Calculated properties

DFT-HSE06 predicts that a defect pair of a Cl-for-O substitution and a F-for-O substitution (Cl_O–F_O) in α-Al₂O₃ [R3̄c] (charge-state-specific ground-state geometry) (remark: not checked against measurements) has a formation energy relative to the unstrained crystal at -1.5% hydrostatic volume strain, defect charge 0 of 451 meV, a formation energy relative to the unstrained crystal at +1.5% hydrostatic volume strain, defect charge 0 of -449 meV, a formation energy at -2% (001) biaxial strain relative to the unstrained crystal, q = 0 of 1085 meV, a formation energy at +2% (001) biaxial strain relative to the unstrained crystal, q = 0 of -1126 meV, a strain-induced shift in formation energy for the lowest-energy defect orientation, uniaxial stress along [100], -1% strain, q = 0 of 128 meV and a strain-induced shift in formation energy for the lowest-energy defect orientation, uniaxial stress along [100], +1% strain, q = 0 of -268 meV.

DFT-HSE06 gives a defect pair of an Al-for-Si substitution and an O-for-C substitution (Al_Si–O_C) in 4H-SiC (charge-state-specific ground-state geometry) (remark: not checked against measurements) a formation energy relative to the unstrained crystal at -1.5% hydrostatic volume strain, defect charge 0 of 92 meV, a formation energy relative to the unstrained crystal at +1.5% hydrostatic volume strain, defect charge 0 of -94 meV, a formation energy at -2% (001) biaxial strain relative to the unstrained crystal, q = 0 of 242 meV, a formation energy at +2% (001) biaxial strain relative to the unstrained crystal, q = 0 of -325 meV, a strain-induced shift in formation energy for the lowest-energy defect orientation, uniaxial stress along [100], -1% strain, q = 0 of -3 meV and a strain-induced shift in formation energy for the lowest-energy defect orientation, uniaxial stress along [100], +1% strain, q = 0 of -119 meV.

DFT-HSE06 predicts that a defect pair of a S-for-O substitution and a Zr-for-Hf substitution (S_O–Zr_Hf) in m-HfO₂ (charge-state-specific ground-state geometry) (remark: not checked against measurements) has a change in defect formation energy at -1.5% volumetric strain under hydrostatic deformation, charge state +2, Fermi level at the VBM of 131 meV, a change in defect formation energy at +1.5% volumetric strain under hydrostatic deformation, charge state +2, Fermi level at the VBM of -162 meV, a change in defect formation energy at -2% biaxial strain in the (001) plane for charge state +2, with the Fermi level at the VBM of 343 meV, a change in defect formation energy at +2% biaxial strain in the (001) plane for charge state +2, with the Fermi level at the VBM of -420 meV, a formation energy relative to the unstrained crystal at -1% strain under [100] uniaxial stress, charge +2, Fermi energy at the valence band edge of 5 meV and a formation energy relative to the unstrained crystal at +1% strain under [100] uniaxial stress, charge +2, Fermi energy at the valence band edge of -11 meV.